{"formula": "amorphous form of InGaZnO4", "case": "O atom (bonded to 1 In, 1 Ga and 1 Zn; to 2 In and 1 Ga without the defect; 2.49 Å from the defect) at interstitial H (charge -1; as H on metal; nearest metals In at 1.8 Å, In at 1.8 Å, Ga at 2.7 Å, Ga at 3.1 Å and In at 3.2 Å)", "xc": "r²SCAN", "remark": "such values missed their lab check; a learned potential made the glass; usually not the lowest form at this charge", "quadrupole coupling C_Q of ¹⁷O [MHz]": 4.45, "field-gradient asymmetry η": 0.73}
{"formula": "amorphous indium gallium zinc oxide with an atomic ratio of In:Ga:Zn = 1:1:4", "case": "O atom (bonded to 4 Zn; 3.11 Å from the defect) at an O vacancy (charge 0; the missing O was bonded to 1 Ga and 3 Zn; nearest metals Zn at 1.5 Å, Ga at 1.6 Å, Zn at 2.2 Å, Zn at 2.6 Å and Zn at 2.8 Å)", "xc": "HSE06 on r2SCAN geometries", "remark": "such values missed their lab check; a learned potential made the glass; includes a lasting rearrangement of the glass", "quadrupole coupling C_Q of ¹⁷O [MHz]": 2.88}